DFT results

HSE06 on r2SCAN geometries gives an O atom (neighbours Zn at 1.85 Å (which has 3 O), Zn at 1.98 Å (5 O), In at 2.17 Å (4 O); 2.78 Å from the defect) at an O vacancy holding one H (charge 0; as H on metal; the missing O was bonded to 1 In, 1 Ga and 2 Zn; nearest metals Ga at 1.9 Å, Zn at 2.0 Å, Zn at 2.3 Å, In at 2.8 Å and Ga at 3.6 Å) in a-InGaZnO (In:Ga:Zn = 1:3:6) (remark: not checked against measurements; a learned potential made the glass; it may ionize in a larger cell; this form is never the stable one in HSE06) an A$_{iso}$(¹⁷O) of -74.9 MHz, a smallest-magnitude principal value of the ¹⁷O hyperfine tensor of -63.9 MHz, an intermediate-magnitude principal value of the ¹⁷O hyperfine tensor of -64.2 MHz and a ¹⁷O hyperfine tensor eigenvalue of greatest magnitude of -96.4 MHz.

LAK on r2SCAN geometries gives an O atom (neighbours In at 2.12 Å (which has 6 O), In at 2.14 Å (3 O), Zn at 2.15 Å (4 O), In at 2.20 Å (5 O); 2.47 Å from the defect) at an O vacancy with one H 3.6 Å away (charge 0; as H on metal; the missing O was bonded to 3 In; the metals nearest to the vacant site are In at 2.0 Å, In at 2.0 Å, In at 2.7 Å, In at 3.4 Å and In at 3.5 Å) in amorphous indium-zinc oxide (2:1 In:Zn) (remark: not checked against measurements; a learned potential made the glass; it may ionize in a larger cell; this form is never the stable one in HSE06) an A$_{iso}$(¹⁷O) of -31.0 MHz, a smallest-magnitude principal value of the ¹⁷O hyperfine tensor of -23.5 MHz, an intermediate-magnitude principal value of the ¹⁷O hyperfine tensor of -23.7 MHz and a ¹⁷O hyperfine tensor eigenvalue of greatest magnitude of -45.9 MHz.

r2SCAN predicts that an O atom (neighbours Ga at 1.83 Å (which has 4 O), Zn at 1.93 Å (4 O), In at 2.14 Å (4 O); 2.96 Å from the defect) at an O vacancy holding one H (charge 0; as H on metal; the missing O was bonded to 2 In and 2 Zn; nearest metals Zn at 1.7 Å, Zn at 1.8 Å, Ga at 2.7 Å, In at 2.7 Å and Ga at 3.3 Å) in a-InGaZnO$_{4}$ cooled at a rate of 270 × 10¹² K/s (remark: not checked against measurements; a learned potential made the glass; it may ionize in a larger cell; this form is never the stable one in HSE06) has an A$_{iso}$(¹⁷O) of -121 MHz, a smallest-magnitude principal value of the ¹⁷O hyperfine tensor of -104 MHz, an intermediate-magnitude principal value of the ¹⁷O hyperfine tensor of -105 MHz and a ¹⁷O hyperfine tensor eigenvalue of greatest magnitude of -155 MHz.

r2SCAN predicts that an O atom (neighbours Ga at 1.84 Å (which has 3 O), Ga at 1.93 Å (5 O), In at 2.10 Å (6 O); 4.67 Å from the defect) at an O vacancy holding one H (charge 0; as H on metal; the missing O was bonded to 1 In and 2 Ga; nearest metals Ga at 1.8 Å, In at 2.2 Å, Ga at 2.3 Å, Ga at 3.3 Å and Ga at 3.7 Å) in amorphous indium-gallium oxide (1:2 In:Ga) (remark: not checked against measurements; a learned potential made the glass; this form is never the stable one in HSE06) has an A$_{iso}$(¹⁷O) of -46.8 MHz, a smallest-magnitude principal value of the ¹⁷O hyperfine tensor of -32.0 MHz, an intermediate-magnitude principal value of the ¹⁷O hyperfine tensor of -32.0 MHz and a ¹⁷O hyperfine tensor eigenvalue of greatest magnitude of -76.5 MHz.

LAK on r2SCAN geometries predicts that an O atom (neighbours Ga at 1.84 Å (which has 4 O), Ga at 1.91 Å (3 O), Zn at 1.98 Å (4 O); 2.77 Å from the defect) at an O vacancy holding one H (charge 0; as H on metal; the missing O was bonded to 2 Ga and 1 Zn; nearest metals Ga at 1.8 Å, Ga at 1.8 Å, Zn at 2.2 Å, Ga at 3.0 Å and Zn at 3.1 Å) in amorphous gallium-zinc oxide (2:1 Ga:Zn) (remark: not checked against measurements; a learned potential made the glass; this form is never the stable one in HSE06) has an A$_{iso}$(¹⁷O) of -77.0 MHz, a smallest-magnitude principal value of the ¹⁷O hyperfine tensor of -66.5 MHz, an intermediate-magnitude principal value of the ¹⁷O hyperfine tensor of -66.6 MHz and a ¹⁷O hyperfine tensor eigenvalue of greatest magnitude of -97.9 MHz.

LAK on r2SCAN geometries predicts that an O atom (neighbours Ga at 1.84 Å (which has 4 O), Ga at 1.85 Å (4 O), Ga at 2.09 Å (4 O); 2.84 Å from the defect) at an O vacancy with one H 2.5 Å away (charge 0; as H on metal; the missing O was bonded to 3 Ga; the metals nearest to the vacant site are Ga at 1.8 Å, Ga at 1.8 Å, Ga at 2.5 Å, Ga at 3.1 Å and Ga at 3.4 Å) in amorphous-phase Ga$_{2}$O$_{3}$ (remark: not checked against measurements; a learned potential made the glass; this form is never the stable one in HSE06) has an A$_{iso}$(¹⁷O) of -94.0 MHz, a smallest-magnitude principal value of the ¹⁷O hyperfine tensor of -84.0 MHz, an intermediate-magnitude principal value of the ¹⁷O hyperfine tensor of -84.0 MHz and a ¹⁷O hyperfine tensor eigenvalue of greatest magnitude of -115 MHz.

r2SCAN gives an O atom (neighbours Ga at 1.87 Å (which has 4 O), Ga at 1.92 Å (4 O), In at 2.19 Å (5 O); 2.87 Å from the defect) at an O vacancy (charge +1; the missing O was bonded to 3 Ga; nearest metals Ga at 1.8 Å, Ga at 2.1 Å, Ga at 3.0 Å, Zn at 3.1 Å and Ga at 3.5 Å) in a-InGaZnO (In:Ga:Zn = 1:4:1) (remark: not checked against measurements; a learned potential made the glass; this form is never the stable one in HSE06) an A$_{iso}$(¹⁷O) of -61.1 MHz, a smallest-magnitude principal value of the ¹⁷O hyperfine tensor of -54.2 MHz, an intermediate-magnitude principal value of the ¹⁷O hyperfine tensor of -54.5 MHz and a ¹⁷O hyperfine tensor eigenvalue of greatest magnitude of -74.5 MHz.

r2SCAN predicts that an O atom (neighbours Ga at 1.81 Å (which has 3 O), Ga at 1.96 Å (4 O), Zn at 2.11 Å (6 O); 2.78 Å from the defect) at an O vacancy (charge +1; the missing O was bonded to 3 Ga; nearest metals Ga at 1.5 Å, Ga at 1.7 Å, Ga at 3.0 Å, Ga at 3.2 Å and Ga at 3.6 Å) in amorphous gallium-zinc oxide (5:1 Ga:Zn) (remark: not checked against measurements; a learned potential made the glass; this form is never the stable one in HSE06) has an A$_{iso}$(¹⁷O) of -39.4 MHz, a smallest-magnitude principal value of the ¹⁷O hyperfine tensor of -27.1 MHz, an intermediate-magnitude principal value of the ¹⁷O hyperfine tensor of -27.8 MHz and a ¹⁷O hyperfine tensor eigenvalue of greatest magnitude of -63.3 MHz.